Calculated properties

Compound, Space group, Theory, net magnetization [μ_B/atom]
monoclinic Na2MgPaS4, P2/m, r2SCAN meta-GGA, 0.00
orthorhombic Y2Cu2Ga, Immm, r2SCAN meta-GGA, 0.13
orthorhombic Sc5Tl6, Immm, r2SCAN meta-GGA, 0.00
orthorhombic Eu3SbO7, Cmcm, r2SCAN meta-GGA, 1.64
trigonal LaZrPd2Sb2, P-3m1, r2SCAN meta-GGA, 0.00
tetragonal Rb2NaCu2F7, I4/mmm, r2SCAN+U, 0.00
TlTcH2Cl8, C2/m, r2SCAN+rVV10, 0.00
monoclinic Ca2ScNpN4, P2/m, r2SCAN meta-GGA, 0.25
Ag2CuF5, Pbam, r2SCAN meta-GGA, 0.25
monoclinic NaPb2CeS4, P2/m, r2SCAN+rVV10, 0.00
Sr2ScSb2, Ibam, r2SCAN+rVV10, 0.00
rhombohedral Cs3Rb3MnCl8, R-3m, r2SCAN+U+rVV10, 0.33